Calculated properties

Q: What does r²SCAN give for iron diffusion via vacancies in zirconium monocarbide (ZrC) in #225 (on the Zr sublattice, in a pair with one Zr vacancy)?
A: The net atomic charge of Fe from Bader analysis, lowest-energy state is 0.81 e, the Fe magnetic moment in the lowest-energy configuration is 2.35 μB, the defect relaxation volume in the ground state is 3.4 Å3 and the d_min(Fe-C) in the lowest-energy configuration is 1.80 Å.

Task: estimate the r²SCAN result for Fe migration by the vacancy mechanism in ScAl in Pm-3m (on Sc's site, paired with a vacancy of Sc).
Answer: Bader atomic charge of iron in the transition-state configuration -1.05 e, m_Fe at the TS 2.63 μB, saddle-point relaxation volume -15.3 Å3, minimum Fe-Al distance at the transition state 2.52 Å and minimum Fe-Sc distance at the transition state 2.95 Å

Task: estimate the r²SCAN result for iron diffusion via vacancies in Ta2AlC in #194 (on the Al sublattice, in a pair with one Al vacancy).
Answer: Bader atomic charge of iron in the transition-state configuration -0.44 e, m_Fe at the TS 3.04 μB, saddle-point relaxation volume 0.1 Å3, minimum Fe-Al distance at the transition state 2.50 Å and minimum Fe-Ta distance at the transition state 2.60 Å

Task: estimate the r²SCAN result for cleavage fracture on a (111) plane decorated with Fe_Co substitutional defects in cobalt disilicide (CoSi2) in #225 (fluorite-type structure, 2.05 Fe per nm² (1 per 4 primitive surface cells), charge-neutral cell, cleaved between atomic planes 1.53 Å apart, Si-terminated on both sides, Fe on the relaxed surface after cleavage).
Answer: Fe Bader charge -0.66 e, closest Fe-Si contact 2.294 Å, Fe height above the topmost host atom -0.59 Å and Fe site moment, m(Fe) 1.60 μB